Calculated properties

[HISS] Si dangling bond (backed by three C) with N in place of the Si near the interface of SiO2 on the polar faces of 4H-SiC (model 3), in the 4H-SiC, 0.7 Å away from interface 1 with SiO₂, Si face (0001) (remark: one site in one model; one charge is only metastable; the same calculation in HSE06 missed its lab check): -1/-2 trap level above the valence band edge of 4H-SiC = 3.87 eV